Q: What does r2SCAN+U give for CsNpWO6 (Imma)?
A: The minimum tungsten–oxygen bond distance d_min is 1.91 Å, the minimum neptunium–oxygen bond distance d_min is 2.10 Å and the minimum cesium–oxygen bond distance d_min is 3.38 Å.

Task: estimate the r2SCAN+rVV10 result for Rb2MnHf2Se6 (C2/m).
Answer: minimum hafnium–selenium bond distance d_min 2.67 Å, minimum manganese–selenium bond distance d_min 2.72 Å and minimum rubidium–selenium bond distance d_min 3.37 Å

Task: estimate the r2SCAN+rVV10 result for BiTi2Se6 (C2/m).
Answer: minimum titanium–selenium bond distance d_min 2.56 Å and minimum bismuth–selenium bond distance d_min 2.85 Å

Q: What does r2SCAN+rVV10 give for Rb3PrAc2Se6 (C2/m)?
A: The minimum praseodymium–selenium bond distance d_min is 3.01 Å, the minimum actinium–selenium bond distance d_min is 3.10 Å and the minimum rubidium–selenium bond distance d_min is 3.44 Å.